r2SCAN+rVV10 run on amorphous Al2O3 surface with an OH density of 7.2 nm⁻², reaction [C5H7O2]* + Mo(CO)6 → [C5H7O2]Mo(CO)5* + CO at a full inhibitor layer of acetylacetone (enol) (bound by Hacac + OH* → C5H7O2* + H2O; 3.6 per nm²), 1.11 nm² supercell (remark: one patch of a glass that a learned potential made; the slab has a lower form) finished: partial charge of the reacting O atom at the transition state from Bader analysis = -1.22 e, partial charge of the reacting Mo atom at the transition state from Bader analysis = 1.46 e, partial charge of the reacting C atom at the transition state from Bader analysis = 1.16 e
r2SCAN+rVV10 run on amorphous SiO2 surface with an OH density of 4.1 nm⁻², reaction Mo(CO)6 → Mo(CO)5* + CO at a full inhibitor layer of acetic acid (bound by AcOH + OH* → C2H3O2* + H2O; 3.4 per nm²), 1.45 nm² supercell (remark: one patch of a glass that a learned potential made; the slab has a lower form) finished: partial charge of the reacting O atom at the transition state from Bader analysis = -1.67 e, partial charge of the reacting Mo atom at the transition state from Bader analysis = 1.42 e, partial charge of the reacting C atom at the transition state from Bader analysis = 1.19 e
r2SCAN+rVV10 run on hydroxylated m-HfO2(001) with 7.6 bridging OH groups per nm², reaction O-H* + O-Hf(NEtMe)3* → (O)2Hf(NEtMe)2* + HNEtMe (later ligand exchange; following O-H* + Hf(NEtMe)4 → O-Hf(NEtMe)3* + HNEtMe; the grafted Hf is bonded to two O and one OH of the surface), 1.06 nm² surface cell finished: QTAIM (Bader) charge of the reacting O atom at the transition state = -1.35 e, QTAIM (Bader) charge of the reacting H atom at the transition state = 0.59 e, QTAIM (Bader) charge of the reacting Hf atom at the transition state = 2.59 e, QTAIM (Bader) charge of the reacting N atom at the transition state = -1.25 e